Within optB88-vdW, hexagonal Ti6AlSiC4 [P-6m2] (P = 4 GPa) is found to have a density of states within about 0.4 eV of the Fermi energy of 0.311 states/eV per atom.
Within GGA-PBEsol, tetragonal HfZr2NbO8 [P-42m] (P = 7.5 GPa) (remark: doubtful) is found to have a density of states within about 0.4 eV of the Fermi energy of 0.348 states/eV per atom.